DFT results

Calculations on the reaction [CH3O3S]* + Ru(EtCp)2 → EtCp* + [CH3O3S]Ru(EtCp) (Ru(EtCp)2 = bis(ethylcyclopentadienyl)ruthenium) at a full inhibitor layer of methanesulfonic acid (bound by MeSO3H + OH* → CH3SO3* + H2O; 0.7 per nm²) on methylated amorphous SiO$_{2}$ as a model for SiOCH, with 2.8 Si–CH$_{3}$ nm⁻² and 1.4 OH nm⁻² (1.45 nm² supercell) with optB88-vdW//r²SCAN+rVV10 (remark: not checked against measurements; a higher saddle may lie on the way; from a constrained structure, not a true saddle; one patch of a glass that a learned potential made; the slab may have a lower form) yield an apparent activation energy relative to the separated reactants of 3.04 eV and a transition-state energy relative to the adsorbed state of 3.91 eV. Calculations on the reaction HfCl4 → HfCl3* + Cl* at a full inhibitor layer of HCOOH (bound by HCOOH → CHO2* + ½ H2; 7.6 per nm²) on bare Ru(0001) (1.57 nm² cell) with rev-vdW-DF2//r²SCAN+rVV10 (remark: not checked against measurements; from a constrained structure, not a true saddle; the inhibitors move aside, over an unknown barrier) yield an apparent activation energy relative to the separated reactants of 0.49 eV, a transition-state energy relative to the adsorbed state of 1.20 eV and an inhibitor-induced shift in transition-state energy (inhibited minus uninhibited surface, each at its best site) of 2.81 eV. Calculations on the reaction [C5H9O2]* + Mo(CO)6 → [C5H9O2]Mo(CO)5* + CO at a full inhibitor layer of pivalic acid (bound by tBuCOOH + NH2* → C5H9O2* + NH3; 3.4 per nm²), less one molecule per cell, on a-Si$_{3}$N$_{4}$ with 4.3 NH$_{2}$/nm² and 4.3 NH/nm² (1.16 nm² supercell) with optB88-vdW//r²SCAN+rVV10 (remark: not checked against measurements; its edge-sharing tetrahedra may be unusually reactive; one patch of a glass that a learned potential made; the slab has a lower form) yield an apparent activation energy relative to the separated reactants of 0.59 eV, a transition-state energy relative to the adsorbed state of 1.40 eV, a ΔE$_{rxn}$ (separated reactants → adsorbed products) of 0.21 eV and a reaction energy from the separated reactants to the separated products of 0.23 eV.